formula & symmetry & method & mean atomic volume [Å³/atom] \\
\hline
ordered LaCo₂Sb₁.₅As₀.₅ & Amm2 & SevenNet-0 (machine-learned potential) & 19.9 \\